Computed values

| Formula | Symmetry | System | Functional | Remark | Result | measured |
|---|---|---|---|---|---|---|
| ordered Ga0.25Al0.75As | I-42m, no. 121 | - | r2SCAN meta-GGA | - | magnetic moment per atom 0.00 Bohr magnetons per atom | - |
| Au12Ba | Fm-3c, no. 226 | - | r2SCAN meta-GGA | - | enthalpy of formation -0.21 eV/atom | - |
| Co2Cu | Immm | - | DFT (PBEsol) | - | phonon-limited resistivity along the most conductive direction at 300 K 2.47 uOhm cm; mean current spin polarization ⟨P⟩ (e-ph scattering only) 92 %; unsigned mean current spin polarisation with phonon scattering alone 92 %; largest phonon-limited transport spin polarisation along any direction 93 % | - |
| H5P2Pd12 | Pmm2, no. 25 | - | r2SCAN meta-GGA | - | bulk modulus B 174 GPa | - |
| rutile HfO2 | - | - | r2SCAN meta-GGA | - | ρ 9.27 g cm⁻³; formation energy ΔE_cp relative to the most competing phases 41 meV/atom; E_coh per atom 7.78 eV/atom | HfO2 (phase not stated): cohesive energy = 7.815 eV per atom (heats of formation); HfO2 (tetragonal, P42/nmc): density = 10010 kg/m³ |
| Ca4Ti2Ta3N9 | P2/m | - | DFT (PBEsol) | - | theoretical bandgap 0.00 eV | - |
| C3Cl2Nb2Ti2 | R-3m, no. 166 | - | anisotropic Eliashberg theory in r²SCAN | - | anisotropic Eliashberg T_c (r2SCAN, with any spin-orbit correction) 9.9 K | - |
| KSbSe6Sn2 | P-31m, no. 162 | - | r2SCAN meta-GGA | - | enthalpy of formation -0.58 eV/atom | - |
| Hf4N6Zr | Cmcm, no. 63 | - | r2SCAN meta-GGA | - | modulus of elasticity in shear 127 GPa; modulus of elasticity 325 GPa | - |
| MgAl2Te4 | Pmm2 | (001) surface, another cut | r²SCAN+rVV10 | may be polar | γ_surf 0.63 J/m^2 | - |
| cubic BaMoO3 | - | - | r2SCAN meta-GGA | - | magnetic moment per atom 0.00 Bohr magnetons per atom | - |
| Cu3Pd | I4/mmm, no. 139 | - | r2SCAN meta-GGA | - | magnetic moment per atom 0.00 Bohr magnetons per atom | - |
| cubic perovskite BaRuO3 | Pm-3m | - | r2SCAN meta-GGA | - | modulus of elasticity in shear 100 GPa; modulus of elasticity 252 GPa | - |
| Co2GaAl | Fm-3m | - | r2SCAN meta-GGA | - | enthalpy of formation -0.36 eV/atom | - |
| WMo3 | Fm-3m | - | r2SCAN meta-GGA | - | enthalpy of formation -0.01 eV/atom | - |
| C7MgSi7 | P3m1, no. 156 | - | r2SCAN meta-GGA | - | enthalpy of formation -0.25 eV/atom | - |